Calculated properties

Formula	Functional	Remark	Result
single bismuth adatom on suspended monolayer SnS$_{2}$ (1T polytype) without defects	r²SCAN+rVV10	this method missed its lab check; may not be converged	binding energy at the global-minimum site with respect to the free atom, positive if bound 1.13 eV; transition-state energy for penetration relative to the free atom 2.74 eV; energy relative to bulk Bi at its deepest site 1.41 eV; relative energy of the pass-through transition state (zero: Bi atom in its bulk) 5.29 eV
Mn/1H-WSe$_{2}$ free-standing monolayer with one Se2 double vacancy, both Se atoms of a column removed (one Mn atom)	rev-vdW-DF2 on r²SCAN+rVV10 geometries	the same calculation in r2SCAN+rVV10 missed its lab check	binding energy at the global-minimum site with respect to the free atom, positive if bound 2.80 eV; transition-state energy for penetration relative to the free atom -0.71 eV; relative energy of the deepest site (zero: adatom on pristine sheet) -2.44 eV; relative energy of the pass-through transition state (zero: adatom on pristine sheet) -0.35 eV